[r2SCAN+rVV10] bare TiN(100), reaction SiH4 → SiH3* + H* (dissociative adsorption), 1.16 nm² cell (remark: this method missed its lab check on barriers; its electronic state is in doubt): energy barrier measured from the adsorbed state = 0.66 eV, TS energy vs. separated reactants = 0.17 eV, energy barrier of the reverse step = 0.45 eV, ΔE‡_overall, largest rise from any state to a subsequent one = 0.66 eV
[PBEsol] Al_Hf in the Ti3AlC(001)/m-HfO2(001)/Ti3AlC(001) stack, 2.8 Å off the electrode's outermost plane at interface 1, site: 6 O, 7.5×10¹³ per cm² (remark: one site in one model): electron transfer to the electrode from the defect (QTAIM/Bader), number of electrons = -0.09, net atomic charge of Al from Bader analysis = 2.52 e
[ωB97M-V/SMD//B3LYP-D4] aqueous Si-O bond breaking by two HF etchant molecules in the Si(CH3)(OH)2-OSiH3 cluster model of low-k carbon-doped oxide, with 3 extra water molecules treated explicitly, 1 mol L⁻¹ preassembled etchant, via an associative pathway (remark: this method missed its lab check; in ωB97M-V/SMD it lies below a neighboring minimum, so is no barrier from that side): ΔG(TS3, Si–O cleavage) vs. separated reactants at 25 °C = 44.4 kJ mol⁻¹
[r2SCAN+rVV10] Si3N4 glass, reaction Si-N + H2S → Si-SH + H-N of one molecule with one Si-N bond, one scissile bond of 1.78 Å selected for a low-lying transition state, with 4 N around the target Si and 3 Si around the leaving N, whose other bonds are at 116° and 125° to it (remark: this method missed its lab check on reaction energies; a learned potential made the glass; other bonds change too; the molecule splits at another bond first; the attacked bond doesn't fully break): energy change on reaction, starting from the free gas and the gas-free glass (negative when favoured) = 2.46 eV
[PBE0-D3(BJ)//ωB97X-D3(BJ)] gas-phase DEA reaction SO3 + e⁻ → SO2 + O⁻ (remark: not checked against measurements): thermodynamic threshold energy at 0 K = 2.19 eV
[optB88-vdW//rev-vdW-DF2] reaction Ir(EtCp)(cod)* → Ir(EtCp)* + cod* on Ir(111), cod: 1,5-cyclooctadiene (remark: the same calculation in rev-vdW-DF2 missed its lab check; DFT didn't follow the whole path): energy barrier for the surface reaction from the adsorbed initial state = 1.70 eV, transition-state level on the energy profile, with the gas-phase reactant as zero = 0.24 eV
[r2SCAN+rVV10] FNO adsorbed on α-cristobalite SiO2(101) with 4.9 single silanols per nm², coverage 0.61 per nm², intact (remark: this method missed its lab check): ΔE_ads (negative means binding) = -0.54 eV
[PBE0-D3(BJ)] gaseous WO2(OEt)2: dipole moment = 3.10 D, E_HOMO = -8.43 eV, calculated E_gap (HOMO-LUMO) = 7.31 eV, ZPE correction to the electronic energy = 386.9 kJ mol⁻¹, entropy at 298 K and standard pressure = 480 J/(mol K), strongest infrared absorption peak, harmonic wavenumber = 1133 cm^-1
[HSE06] Cl on O's site in a stack of monoclinic ZrO2(010) between TiN(001) electrodes, 2.3 Å from the electrode's outer plane at interface 1, at a site bonded to 1 Ti + 2 Zr, 9.2×10¹³ per cm² (remark: one site in one model; includes another atom's leaving its site): electron transfer to the electrode from the defect (QTAIM/Bader), number of electrons = 0.43, net atomic charge of Cl from Bader analysis = -0.73 e
[ωB97M-V/SMD//B3LYP-D4] Ge–N bond-breaking reaction of Ge(OH)3-NHGe(OH)3 (a cluster representing an oxidized germanium nitride surface) with F⁻ in water, associative pathway, 3 additional explicit waters, etchant concentration 1 mol/L (remark: this method missed its lab check): relative electronic energy of the pre-reactive complex (separated reactants set to zero) = -72.8 kJ mol⁻¹, TS1 electronic energy relative to the free reactants (Ge-F bond forms) = -62.7 kJ mol⁻¹, electronic energy of adduct IM1 with respect to the separated reactants = -79.8 kJ mol⁻¹, ΔE(TS2, H transfer) relative to separated reactants = -26.3 kJ mol⁻¹, INT2 (adduct) electronic energy relative to infinitely separated reactants = -79.6 kJ mol⁻¹, E_elec(TS3, H transfer) − ΣE_elec(isolated reactants) = -61.5 kJ mol⁻¹
[ωB97X-D3(BJ)] ligand-exchange intermediate for TaF5(g) + Al(CH3)3(g) → Ta(CH3)F4(g) + Al(CH3)2F(g), singlet, both breaking and forming bonds present: scissile Ta–F bond distance = 2.07 Å, Ta–F Mayer BO (bond cleaved in the reaction) = 0.49, scissile Al–C bond distance = 2.16 Å, Al–C Mayer BO (bond cleaved in the reaction) = 0.49, r_Ta–C (bond formed during the reaction) = 2.33 Å, Mayer bond order of the Ta–C bond formed in the reaction = 0.69
[RPBE//rev-vdW-DF2] HCl adsorbed on Ru(0001) (remark: the same calculation in rev-vdW-DF2 missed its lab check; some starts fell apart, so it may be short-lived): binding energy to the surface (negative if bound) = 0.12 eV
[r2SCAN on r2SCAN+rVV10 geometries] p(2×1)-O/Mo(110) (0.5 ML, threefold hollow), surface Mo atom (bonded to O and 10 Mo, and to S of the adsorbate; 1.1 Å below the adsorbate-free surface's top heavy atom) beside reacted EtSH (split into C2H5S (on Mo) and H (on Mo)), coverage = 0.89/nm2 (remark: other products may be lower): ground-state QTAIM charge of Mo = 0.54 e, Bader charge on Mo in the core-hole state, including the charge of the hole = 0.09 e
[PBEsol + transition-state theory with r2SCAN vibrations] tetragonal Al3Nb (niobium trialuminide) (I4/mmm), tetragonal D0_22, Al excess of 0.2 at.% (remark: the same calculation in r2SCAN missed its lab check on diffusion in compounds; leaves out a mechanism that could be faster; a lower path may exist): Ea(Df.u., ⊥ c, 300 °C) for net transport of whole formula units, non-tracer = 4.36 eV, log10 D of whole formula units (D in cm²/s, net transport, not tracer) at 100 °C, perpendicular to the c axis = -60.1, log10 D of whole formula units (D in cm²/s, net transport, not tracer) at 300 °C, perpendicular to the c axis = -39.6, log10 D of whole formula units (D in cm²/s, net transport, not tracer) at 400 °C, perpendicular to the c axis = -33.9
[PBEsol on HSE06 geometries] c-silicon, interstitial W atom (W_i), defect charge +1, electron spin 1/2, point symmetry close to C_3v (remark: sensitive to the k-mesh): combined contribution of all silicon atoms to the net spin magnetisation = 0.88 electrons, combined contribution of all tungsten atoms to the net spin magnetisation = 0.12 electrons
[r2SCAN] amorphous indium-gallium oxide (1:1 In:Ga), In atom (bonded to 5 O; 3.34 Å from the defect) at interstitial H (charge -1; as H on metal; nearest metals Ga at 1.7 Å, In at 2.0 Å, Ga at 3.3 Å, In at 3.3 Å and In at 3.4 Å) (remark: not checked against measurements; a learned potential made the glass; usually not the lowest form at this charge; without the cell's charged background, about 0.2 eV higher per unit of positive charge; with the core hole its sign may differ): initial-state indium 1s core-electron binding energy minus its mean value in the film without defects = 0.57 eV, initial-state indium 1s core-electron binding energy minus that of the same atom without the defect = -0.06 eV